First-principles data

Compound & Symmetry & Theory & Mean distance from the Re site to its 6 nearest neighbours [Å] \\
\hline
ZrReSn$_2$S$_8$ & C2/m, no. 12 & r²SCAN & 2.391 \\
TaReMoP$_3$ & Cm, no. 8 & r²SCAN & 2.456 \\